Relaxed structures from a DFT study of an ordered monolayer of the thiol C6H6S (R-SH → RS* + ½ H2, R = phenyl) on bare Pd(111)

They can include metastable forms, forms that only their symmetry keeps from distorting, and reference structures, such as a clean host or a free molecule. Many lattices were held, and may come from another functional. Learned potentials proposed many of the starting structures, and made any amorphous part.

A slab (12 C, 10 H, 24 Pd and 2 S atoms), relaxed in rev-vdW-DF2 with the first 12 atoms held:
48
Lattice="-8.2528 0 0 0 -4.7647 0 0 0 30" pbc="T T F"
Pd -5.502 -3.176 1
Pd -2.751 -3.176 1
Pd 0 -3.176 1
Pd -6.877 -0.794 1
Pd -4.126 -0.794 1
Pd -1.375 -0.794 1
Pd -6.877 -3.97 3.246
Pd -4.126 -3.97 3.246
Pd -1.375 -3.97 3.246
Pd -5.502 -1.588 3.246
Pd -2.751 -1.588 3.246
Pd 0 -1.588 3.246
Pd -2.759 -4.76 5.512
Pd -6.886 -2.376 5.517
Pd -4.148 -2.397 5.516
Pd -1.376 -2.394 5.507
Pd -5.502 -0.011 5.505
Pd -0.017 -0.011 5.518
Pd -2.752 -3.251 7.792
Pd -5.454 -3.166 7.8
Pd -0.059 -3.133 7.792
Pd -6.86 -0.869 7.795
Pd -4.177 -0.775 7.784
Pd -1.31 -0.758 7.785
S -2.686 -1.614 9.35
S -6.862 -4.011 9.372
H -5.091 -1.061 10.848
H -0.9 -0.05 11.001
C -6.394 -4.115 11.085
C -2.234 -1.75 11.062
H -3.518 -3.463 11.382
H -7.656 -2.433 11.587
C -1.358 -0.817 11.632
C -5.519 -0.341 11.551
C -2.84 -2.741 11.845
C -6.972 -3.194 11.969
C -5.217 -0.389 12.912
C -1.094 -0.881 13
C -2.565 -2.79 13.211
C -6.663 -3.26 13.327
H -4.534 -1.157 13.278
H -0.409 -0.156 13.444
C -5.786 -4.237 13.801
H -3.033 -3.567 13.819
C -1.698 -1.862 13.792
H -7.11 -2.534 14.01
H -5.543 -4.287 14.866
H -1.49 -1.905 14.865

A slab (12 C, 10 H, 24 Pd and 2 S atoms), relaxed in rev-vdW-DF2 with the first 12 atoms held:
48
Lattice="-1.3755 7.1471 0 -5.5019 0 0 0 0 30" pbc="T T F"
Pd -5.502 1.589 1
Pd -2.751 1.589 1
Pd -4.126 3.971 1
Pd -1.375 3.971 1
Pd -5.502 6.354 1
Pd -2.751 6.354 1
Pd -4.126 0.795 3.246
Pd -1.375 0.795 3.246
Pd -5.502 3.177 3.246
Pd -2.751 3.177 3.246
Pd -4.126 5.559 3.246
Pd -1.375 5.559 3.246
Pd -4.138 2.381 5.487
Pd -1.393 2.377 5.532
Pd -5.495 4.76 5.49
Pd -2.756 4.773 5.497
Pd -1.392 7.145 5.488
Pd -4.138 7.146 5.576
Pd -5.534 1.561 7.792
Pd -2.791 1.61 7.842
Pd -1.371 3.897 7.766
Pd -4.141 4.016 7.786
Pd -5.49 6.376 7.781
Pd -2.825 6.425 7.838
S -1.377 5.566 9.374
S -4.045 2.497 9.551
H -1.323 1.55 10.293
H -4.437 6.647 10.636
C -3.104 2.498 11.073
C -6.418 5.892 11.061
C -1.828 1.933 11.188
C -5.164 6.398 11.416
H -2.823 5.164 11.742
C -1.856 5.561 12.043
H -4.747 3.453 12.112
C -3.764 2.985 12.213
C -1.23 1.837 12.444
H -5.751 1.366 12.534
C -4.872 6.571 12.769
H -3.906 6.981 13.053
C -1.546 5.732 13.389
C -3.163 2.869 13.466
C -1.892 2.3 13.585
C -5.801 6.241 13.757
H -2.285 5.469 14.15
H -3.691 3.239 14.35
H -1.419 2.207 14.567
H -5.553 6.39 14.811

A slab (12 C, 10 H, 24 Pd and 2 S atoms), relaxed in rev-vdW-DF2 with the first 12 atoms held:
48
Lattice="-8.2528 0 0 0 -4.7647 0 0 0 30" pbc="T T F"
Pd -5.502 -3.176 1
Pd -2.751 -3.176 1
Pd 0 -3.176 1
Pd -6.877 -0.794 1
Pd -4.126 -0.794 1
Pd -1.375 -0.794 1
Pd -6.877 -3.97 3.246
Pd -4.126 -3.97 3.246
Pd -1.375 -3.97 3.246
Pd -5.502 -1.588 3.246
Pd -2.751 -1.588 3.246
Pd 0 -1.588 3.246
Pd -6.878 -2.393 5.482
Pd -4.13 -2.392 5.522
Pd -1.376 -2.393 5.513
Pd -8.25 -0.017 5.517
Pd -5.504 -0.002 5.525
Pd -2.754 -0.01 5.475
Pd -5.51 -3.201 7.816
Pd -2.785 -3.158 7.789
Pd -0.056 -3.221 7.781
Pd -6.892 -0.783 7.808
Pd -4.174 -0.817 7.784
Pd -1.369 -0.836 7.781
S -2.649 -4.723 9.424
S -6.856 -2.348 9.456
H -5.026 -0.369 10.726
C -2.057 -4.44 11.081
C -6.268 -2.096 11.124
H -0.729 -1.38 11.057
H -3.324 -2.708 11.367
C -5.396 -1.063 11.487
C -1.168 -0.586 11.667
H -7.474 -3.758 11.791
C -2.634 -3.413 11.839
C -6.783 -2.969 12.091
C -5.023 -0.934 12.826
C -0.875 -0.475 13.026
H -4.339 -0.135 13.113
C -2.331 -3.315 13.196
C -6.41 -2.821 13.426
H -0.183 -1.185 13.482
C -1.46 -4.23 13.795
H -2.781 -2.515 13.786
C -5.526 -1.805 13.796
H -6.811 -3.511 14.173
H -5.228 -1.689 14.841
H -1.231 -4.152 14.861

A slab (12 C, 10 H, 28 Pd and 2 S atoms), relaxed in rev-vdW-DF2 with the first 14 atoms held:
52
Lattice="-9.6282 2.3824 0 0 -4.7647 0 0 0 30" pbc="T T F"
Pd -5.502 -3.176 1
Pd -2.751 -3.176 1
Pd 0 -3.176 1
Pd -6.877 -0.794 1
Pd -4.126 -0.794 1
Pd -1.375 -0.794 1
Pd -8.253 1.589 1
Pd -1.375 -3.97 3.246
Pd -8.253 -1.588 3.246
Pd -5.502 -1.588 3.246
Pd -2.751 -1.588 3.246
Pd 0 -1.588 3.246
Pd -6.877 0.795 3.246
Pd -4.126 0.795 3.246
Pd -6.852 -2.394 5.53
Pd -4.115 -2.379 5.511
Pd -8.246 0.001 5.499
Pd -5.511 -0.012 5.52
Pd -2.756 -0.003 5.489
Pd -9.621 2.376 5.481
Pd -1.367 -2.408 5.553
Pd -1.372 -0.751 7.744
Pd -5.547 -3.15 7.81
Pd -2.663 -3.115 7.824
Pd -0.013 -3.147 7.808
Pd -4.122 -0.85 7.783
Pd -6.854 -0.738 7.816
Pd -8.29 1.577 7.771
S -4.086 0.851 9.388
S -8.248 -1.461 9.509
H -0.453 -1.549 10.111
H -2.873 -1.748 10.897
C -4.412 -3.257 11.014
C -0.034 -1.936 11.048
C -8.755 -0.621 11.011
H -6.002 0.084 11.368
C -3.625 -2.221 11.532
C -5.398 0.889 11.793
H -7.515 -1.97 12.16
C -8.219 -1.135 12.201
C -0.391 -1.382 12.276
H -1.076 -0.53 12.299
C -3.828 -1.809 12.849
C -5.584 1.309 13.11
H -3.228 -0.993 13.258
C -8.602 -0.586 13.425
C -9.5 0.484 13.467
C -4.8 -2.427 13.641
H -6.349 0.825 13.72
H -0.165 -1.464 14.426
H -8.196 -1.004 14.351
H -4.952 -2.101 14.673

A slab (12 C, 10 H, 28 Pd and 2 S atoms), relaxed in rev-vdW-DF2 with the first 14 atoms held:
52
Lattice="-6.8773 2.3824 0 1.3755 -7.1471 0 0 0 30" pbc="T T F"
Pd -1.375 -5.558 1
Pd -5.502 -3.176 1
Pd -2.751 -3.176 1
Pd 0 -3.176 1
Pd -4.126 -0.794 1
Pd -1.375 -0.794 1
Pd -5.502 1.589 1
Pd 0 -6.353 3.246
Pd -4.126 -3.97 3.246
Pd -1.375 -3.97 3.246
Pd -5.502 -1.588 3.246
Pd -2.751 -1.588 3.246
Pd 0 -1.588 3.246
Pd -4.126 0.795 3.246
Pd -2.737 -4.757 5.485
Pd -0.007 -4.77 5.5
Pd -5.499 -4.743 5.506
Pd -4.126 -2.355 5.53
Pd -1.354 -2.373 5.47
Pd -5.474 -0.006 5.527
Pd -2.774 -0.022 5.541
Pd -2.738 -3.19 7.719
Pd 0.004 -3.167 7.741
Pd -5.483 1.587 7.736
Pd -1.374 -5.524 7.78
Pd -5.515 -3.201 7.788
Pd -1.324 -0.842 7.761
Pd -4.103 -0.811 8.217
S -2.64 0.328 9.635
S -4.86 -2.366 9.798
H -6.321 0.237 9.813
H -2.759 -4.352 10.218
C 0.294 -2.727 10.712
C -6.057 -1.632 10.892
C -2.798 -5.002 11.1
C -3.585 0.878 11.051
H -0.877 -1.134 11.542
C -0.488 -2.142 11.706
C 0.539 -4.714 12.081
H -3.152 -0.954 12.123
H 0.917 -5.73 12.217
C -3.606 0.039 12.178
C -3.399 -4.576 12.282
H -3.826 -3.572 12.324
C -0.739 -2.826 12.896
C -0.227 -4.115 13.077
C -4.222 0.473 13.349
C -3.432 -5.405 13.405
H -1.336 -2.358 13.684
H -0.446 -4.668 13.993
H -4.259 -0.19 14.216
H -3.911 -5.065 14.327

A slab (12 C, 10 H, 28 Pd and 2 S atoms), relaxed in rev-vdW-DF2 with the first 14 atoms held:
52
Lattice="-9.6282 2.3824 0 0 -4.7647 0 0 0 30" pbc="T T F"
Pd -5.502 -3.176 1
Pd -2.751 -3.176 1
Pd 0 -3.176 1
Pd -6.877 -0.794 1
Pd -4.126 -0.794 1
Pd -1.375 -0.794 1
Pd -8.253 1.589 1
Pd -1.375 -3.97 3.246
Pd -8.253 -1.588 3.246
Pd -5.502 -1.588 3.246
Pd -2.751 -1.588 3.246
Pd 0 -1.588 3.246
Pd -6.877 0.795 3.246
Pd -4.126 0.795 3.246
Pd -9.613 -2.384 5.511
Pd -6.872 -2.369 5.518
Pd -1.38 -2.356 5.52
Pd -8.259 0.001 5.487
Pd -5.503 0.002 5.492
Pd -2.749 0.007 5.499
Pd -4.127 -2.398 5.551
Pd -0.007 -3.17 7.756
Pd -5.455 -3.146 7.826
Pd -2.815 -3.147 7.83
Pd -6.896 -0.864 7.77
Pd -4.143 -0.781 7.765
Pd -1.412 -0.802 7.812
Pd -8.35 1.59 7.792
S -6.948 0.738 9.371
S -1.549 -4.005 9.526
H -4.291 0.349 10.496
H -8.569 -1.4 10.57
C -2.26 -0.341 10.753
C -3.625 -0.31 11.062
C -7.277 0.265 11.057
H -0.324 -1.196 11.217
C -8.12 -0.809 11.373
C -1.385 -1.161 11.48
H -6.008 -2.92 11.796
C -4.107 -1.11 12.099
C -6.675 1.025 12.068
H -5.167 -1.073 12.35
C -1.882 -1.953 12.515
C -8.371 -1.1 12.713
C -3.244 -1.933 12.825
H -9.03 -1.936 12.963
H -1.2 -2.601 13.069
C -6.923 0.712 13.403
H -3.631 -2.566 13.628
C -7.776 -0.345 13.73
H -6.448 1.303 14.192
H -7.975 -0.585 14.777

A slab (12 C, 10 H, 28 Pd and 2 S atoms), relaxed in rev-vdW-DF2 with the first 14 atoms held:
52
Lattice="-9.6282 2.3824 0 0 -4.7647 0 0 0 30" pbc="T T F"
Pd -5.502 -3.176 1
Pd -2.751 -3.176 1
Pd 0 -3.176 1
Pd -6.877 -0.794 1
Pd -4.126 -0.794 1
Pd -1.375 -0.794 1
Pd -8.253 1.589 1
Pd -1.375 -3.97 3.246
Pd -8.253 -1.588 3.246
Pd -5.502 -1.588 3.246
Pd -2.751 -1.588 3.246
Pd 0 -1.588 3.246
Pd -6.877 0.795 3.246
Pd -4.126 0.795 3.246
Pd -0.008 -4.757 5.482
Pd -6.882 -2.407 5.497
Pd -4.137 -2.393 5.497
Pd -1.381 -2.369 5.515
Pd -8.258 -0.004 5.5
Pd -5.49 -0.024 5.521
Pd -2.753 0.01 5.546
Pd -5.55 -3.244 7.789
Pd -2.818 -3.214 7.809
Pd -0.038 -3.124 7.788
Pd -6.922 -0.827 7.763
Pd -4.253 -0.838 7.821
Pd -1.43 -0.782 7.805
Pd -8.216 1.551 7.78
S -9.582 -2.386 9.409
S -3.295 -1.866 9.617
H -6.227 -2.29 9.94
C -5.677 -3.028 10.543
C -4.277 -2.984 10.596
H -1.287 -1.967 11.101
C -9.604 2.124 11.174
H -7.452 0.786 11.278
C -6.364 0.813 11.338
C -3.579 -3.828 11.476
H -2.486 -3.811 11.498
H -8.252 -1 11.512
C -0.736 -1.284 11.749
C -8.853 -1.777 11.983
C -5.672 -0.032 12.206
C -4.277 0.042 12.283
H -6.21 -0.757 12.821
H -3.725 -0.624 12.951
C -0.783 -1.409 13.137
C -8.88 -1.933 13.367
H -1.386 -2.204 13.582
C -0.042 -0.546 13.95
H -8.294 -1.258 13.997
H -0.073 -0.655 15.036

A slab (12 C, 10 H, 32 Pd and 2 S atoms), relaxed in rev-vdW-DF2 with the first 16 atoms held:
56
Lattice="-2.7509 9.5295 0 -5.5019 0 0 0 0 30" pbc="T T F"
Pd -5.502 1.589 1
Pd -2.751 1.589 1
Pd -4.126 3.971 1
Pd -1.375 3.971 1
Pd -5.502 6.354 1
Pd -2.751 6.354 1
Pd -6.877 8.736 1
Pd -4.126 8.736 1
Pd -4.126 0.795 3.246
Pd -1.375 0.795 3.246
Pd -5.502 3.177 3.246
Pd -2.751 3.177 3.246
Pd -6.877 5.559 3.246
Pd -4.126 5.559 3.246
Pd -5.502 7.942 3.246
Pd -2.751 7.942 3.246
Pd -2.733 0.001 5.488
Pd -1.377 2.394 5.538
Pd -5.482 4.746 5.506
Pd -2.755 4.738 5.512
Pd -6.865 7.133 5.467
Pd -4.117 7.149 5.528
Pd -8.246 9.526 5.495
Pd -4.145 2.359 5.569
Pd -2.671 6.31 7.748
Pd -6.815 8.702 7.713
Pd -2.726 1.567 7.789
Pd -1.308 3.895 7.828
Pd -5.405 6.347 7.753
Pd -4.056 8.638 7.807
Pd -5.438 1.533 7.869
Pd -4.057 3.936 7.888
S -1.194 0.526 9.59
S -6.301 5.314 9.563
H -6.984 8.335 9.925
H -5.249 2.665 10.221
C -4.802 4.771 10.397
C -4.566 3.407 10.639
H -4.137 6.802 10.784
C -7.267 8.78 10.892
C -0.139 0.081 10.977
C -3.98 5.742 11.005
C -3.51 3.016 11.47
H -3.341 1.949 11.632
C -2.956 5.339 11.857
H -5.636 7.863 11.959
C -6.516 8.507 12.035
C -2.713 3.977 12.088
C -0.519 0.609 12.223
H -1.4 1.25 12.292
H -2.326 6.097 12.329
H -1.892 3.677 12.746
C -6.885 9.043 13.273
C -5.27 0.323 13.363
H -6.291 8.824 14.163
H -5.571 0.744 14.326

A slab (12 C, 10 H, 32 Pd and 2 S atoms), relaxed in rev-vdW-DF2 with the first 16 atoms held:
56
Lattice="-6.8773 -2.3824 0 1.3755 -7.1471 0 0 0 30" pbc="T T F"
Pd -5.502 -7.941 1
Pd -2.751 -7.941 1
Pd -4.126 -5.558 1
Pd -1.375 -5.558 1
Pd -5.502 -3.176 1
Pd -2.751 -3.176 1
Pd 0 -3.176 1
Pd -1.375 -0.794 1
Pd -4.126 -8.735 3.246
Pd -5.502 -6.353 3.246
Pd -2.751 -6.353 3.246
Pd 0 -6.353 3.246
Pd -4.126 -3.97 3.246
Pd -1.375 -3.97 3.246
Pd -2.751 -1.588 3.246
Pd 0 -1.588 3.246
Pd -5.504 -9.51 5.52
Pd -4.101 -7.154 5.524
Pd -1.368 -7.151 5.509
Pd -5.508 -4.768 5.485
Pd -2.771 -4.766 5.542
Pd 0.003 -4.762 5.491
Pd -4.126 -2.381 5.5
Pd -1.385 -2.392 5.514
Pd -5.489 -7.983 7.826
Pd -2.744 -7.935 7.843
Pd -4.091 -5.556 7.813
Pd -1.353 -5.564 7.751
Pd -5.507 -3.2 7.751
Pd -2.752 -3.211 7.839
Pd -0.014 -3.171 7.767
Pd -1.341 -0.819 7.796
S -5.383 -6.4 9.54
H -0.427 -7.014 9.669
S -3.719 -2.171 9.659
H -2.569 -5.602 10.129
C -1.37 -0.745 10.198
H -4.966 -9.325 10.542
C -2.198 -1.843 10.518
C -0.11 -0.632 10.812
C -4.299 -6.6 10.963
C -2.987 -6.112 11.009
C -1.809 -2.742 11.521
H -2.466 -3.575 11.78
C 0.295 -1.557 11.77
H -5.869 -7.61 12.052
C -4.843 -7.24 12.088
C -0.574 -2.589 12.149
C -2.222 -6.288 12.163
H -1.195 -5.916 12.183
H -5.596 -3.848 12.234
H -0.278 -3.291 12.933
C -4.069 -7.417 13.235
C -2.754 -6.944 13.276
H -4.496 -7.933 14.099
H -2.146 -7.091 14.171

A slab (12 C, 10 H, 32 Pd and 2 S atoms), relaxed in rev-vdW-DF2 with the first 16 atoms held:
56
Lattice="0 9.5295 0 -5.5019 0 0 0 0 30" pbc="T T F"
Pd -2.751 1.589 1
Pd 0 1.589 1
Pd -4.126 3.971 1
Pd -1.375 3.971 1
Pd -2.751 6.354 1
Pd 0 6.354 1
Pd -4.126 8.736 1
Pd -1.375 8.736 1
Pd -4.126 0.795 3.246
Pd -1.375 0.795 3.246
Pd -2.751 3.177 3.246
Pd 0 3.177 3.246
Pd -4.126 5.559 3.246
Pd -1.375 5.559 3.246
Pd -2.751 7.942 3.246
Pd 0 7.942 3.246
Pd -4.122 2.363 5.524
Pd -1.385 2.395 5.519
Pd -2.761 4.758 5.506
Pd -0.007 4.756 5.492
Pd -4.123 7.128 5.523
Pd -1.385 7.16 5.518
Pd -2.76 9.524 5.506
Pd -0.007 9.521 5.491
Pd -2.86 1.566 7.825
Pd -0.052 1.565 7.757
Pd -4.193 3.931 7.778
Pd -1.426 3.898 7.817
Pd -2.862 6.332 7.82
Pd -0.054 6.329 7.754
Pd -4.192 8.696 7.777
Pd -1.422 8.662 7.815
S -1.76 0.565 9.56
S -1.779 5.328 9.56
H -4.446 1.293 10.448
H -4.467 6.081 10.427
C -2.92 4.605 10.741
C -2.886 9.357 10.747
C -4.134 5.236 11.038
C -4.104 0.448 11.053
H -1.523 3.04 11.276
H -1.474 7.801 11.266
C -2.467 3.531 11.525
C -2.421 8.283 11.522
C -4.847 0 12.146
C -4.888 4.798 12.127
H -0.292 0.49 12.386
H -0.332 5.294 12.359
C -3.227 3.106 12.614
C -3.171 7.847 12.613
C -4.437 3.739 12.92
C -4.384 8.471 12.93
H -2.879 2.266 13.22
H -2.815 7.006 13.213
H -5.031 3.402 13.773
H -4.97 8.125 13.785

A slab (12 C, 10 H, 32 Pd and 2 S atoms), relaxed in rev-vdW-DF2 with the first 16 atoms held:
56
Lattice="-11.0037 0 0 0 -4.7647 0 0 0 30" pbc="T T F"
Pd -8.253 -3.176 1
Pd -5.502 -3.176 1
Pd -2.751 -3.176 1
Pd 0 -3.176 1
Pd -9.628 -0.794 1
Pd -6.877 -0.794 1
Pd -4.126 -0.794 1
Pd -1.375 -0.794 1
Pd -9.628 -3.97 3.246
Pd -6.877 -3.97 3.246
Pd -4.126 -3.97 3.246
Pd -1.375 -3.97 3.246
Pd -8.252 -1.588 3.246
Pd -5.502 -1.588 3.246
Pd -2.751 -1.588 3.246
Pd 0 -1.588 3.246
Pd -2.758 -4.76 5.523
Pd -9.627 -2.393 5.478
Pd -6.88 -2.422 5.522
Pd -4.131 -2.404 5.512
Pd -1.375 -2.397 5.497
Pd -8.249 -0.019 5.5
Pd -5.483 -0.03 5.538
Pd -0.009 -0.002 5.496
Pd -1.385 -0.821 7.733
Pd -5.528 -3.253 7.834
Pd -8.242 -3.202 7.812
Pd -2.751 -3.235 7.832
Pd -0.026 -3.198 7.789
Pd -9.643 -0.785 7.755
Pd -6.906 -0.827 7.764
Pd -4.189 -0.837 7.819
S -9.67 -2.559 9.533
S -3.101 -1.786 9.611
H -6.068 -2.199 9.695
H -0.562 -0.023 10.117
C -5.547 -3.035 10.209
C -4.165 -2.921 10.49
H -7.368 -4.117 10.639
C -6.305 -4.023 10.871
C -0.019 -4.528 11.034
C -10.049 -3.519 10.999
C -3.58 -3.737 11.468
H -2.511 -3.649 11.676
C -5.713 -0.076 11.828
C -4.355 -4.68 12.141
H -8.626 -2.355 12.143
C -9.366 -3.161 12.172
H -1.039 -1.219 12.248
C -0.289 -0.421 12.234
H -6.307 -0.836 12.343
H -3.891 -0.548 12.902
C -9.642 -3.827 13.367
C -10.604 -0.077 13.401
H -9.105 -3.546 14.276
H -10.813 -0.602 14.335
